Simulation summary

aqueous [Mn(C3H3O4)(H2O)4]⁺, octahedral, sextet, ligand bound by 2 carboxyl O, protonated at carboxyl O; ligand, in any protonation state: malonate by ωB97M-V/SMD//B3LYP-D4 with no outer waters -> partial charge on Mn from IAO population analysis 1.46 e, total IAO charge on the malonate ligand -0.79 e, mean IAO charge of the aqua ligands 0.08 e, max q_IAO(H) 0.438 e, spin population at the Mn center 4.80